Simulation summary

RbCuMnBr6 (C2)
functional: r²SCAN+U+rVV10 shifted to the HSE06 gap
n(0): 2.22
optical permittivity ε$_{opt}$: 4.93
refractive index at a wavelength of 589 nm: 2.08
double refraction at long wavelengths: 0.814
Δn(589 nm): 0.792
photon energy at which the direct absorption coefficient reaches 1 μm⁻¹: 1.40 eV